Calculated properties

| crystal | case | functional | remark | result |
|---|---|---|---|---|
| thermal ALD of Rh on Rh(111) from Rh(acac)(cod), then O2, then NH3 | doses: 10 Pa for 2 s then 100 Pa for 10 s then 100 Pa for 10 s, with 5 s purges, acac: acetylacetonate, cod: 1,5-cyclooctadiene | a mean-field microkinetic model on RPBE//rev-vdW-DF2 (worse than guessing on published processes) | this model missed its lab check; the model has no sink for the precursor's carbon, so any that stays limits growth; no growth of Rh, with solid RhO2 favoured; that may be false, as this functional puts deposition too far uphill | net Rh GPC at 100 °C 0.00 atoms/nm²; net Rh GPC at 200 °C 0.00 atoms/nm²; net Rh GPC at 300 °C 0.00 atoms/nm² |
| thermal ALD of RhSi on Si-terminated MnP-type RhSi(011) (axes b < a < c) from RhCp(CO)2, then SiH3N(CH3)2 | doses: 10 Pa for 2 s then 100 Pa for 10 s, with 5 s purges | a mean-field microkinetic model on r2SCAN+rVV10//rev-vdW-DF2 (worse than guessing on published processes) | this model missed its lab check; the model has no sink for the precursor's carbon, so any that stays limits growth; self-limited growth, with solid C favoured | net Rh GPC at 300 °C 0.17 atoms/nm²; net Si GPC at 300 °C 0.23 atoms/nm²; net Rh GPC at 400 °C 2.1 atoms/nm²; net Si GPC at 400 °C 2.8 atoms/nm² |